amorphous InGaZnO<sub>4</sub> cooled from the melt at 3 K/ps, O atom (bonded to 1 In, 1 Ga and 1 Zn; 1.47 Å from the defect) at interstitial H (charge -1; as a hydroxyl; nearest metals In at 2.3 Å, Ga at 2.5 Å, In at 2.5 Å, Ga at 2.8 Å and Zn at 3.0 Å) by LAK on r²SCAN geometries (remark: such values missed their lab check; a learned potential made the glass; metals trap two of the electrons, and in HSE06 such forms are almost never as stable as charge +1) → quadrupole coupling C_Q of ¹⁷O 2.63 MHz